First-principles data

PBEsol run on CoCuAl2 (I4/mmm), -1% uniaxial deformation along [110] finished: mean atomic volume = 12 A^3/atom
MACE-MPA-0 (machine-learned potential) run on Sn2Ge3SSe4 (R3m), +2.4% biaxial strain in the (10-10) plane finished: mean atomic volume = 25 A^3/atom
SevenNet-0+D3(BJ) (machine-learned potential) run on lead scandium tantalum oxide (P4/mmm) finished: mean atomic volume = 14 A^3/atom
r2SCAN run on germanium(IV) selenide (I-42d), external pressure of 2 GPa finished: mean atomic volume = 26 A^3/atom